Calculated properties

* aqueous [Co(H2PO2)(H2O)5]⁺, octahedral, quartet, ligand bound by 1 O; ligand, in any protonation state: hypophosphite: B3LYP-D4/C-PCM with 12 explicit outer waters ⟨r(Co–O_lig)⟩ 2.097 Å, average Co–OH₂ bond length 2.146 Å, number of solute–H···OH₂ hydrogen bonds to the outer waters 8, number of hydrogen bonds accepted from outer-sphere water molecules 5